Simulation summary

Experimentally, AlP (F-43m) has a band gap of 2.52 eV (0 K, indirect). With DFT-HSE06, we obtain for zinc-blende aluminum monophosphide a calculated bandgap of 2.29 eV. With DFT-PBEsol, we obtain for AgCl6InRb2 double perovskite (#225) (remark: doubtful) a reciprocal of the direction-averaged inverse hole effective mass of 0.598 mₑ.